Simulation summary

An O atom (bonded to 3 In and 1 Zn; 3.26 Å from the defect) at an O vacancy holding one H (charge +1; as H on metal; the missing O was bonded to 4 In; nearest metals In at 2.1 Å, In at 2.2 Å, In at 2.2 Å, In at 2.4 Å and In at 3.8 Å) in indium zinc oxide (amorphous, 5 In per 1 Zn) was studied in r²SCAN (remark: such values missed their lab check; a learned potential made the glass; includes a lasting rearrangement of the glass), where its oxygen-17 quadrupolar coupling C_Q equals -3.24 MHz and its quadrupole asymmetry parameter η equals 0.58.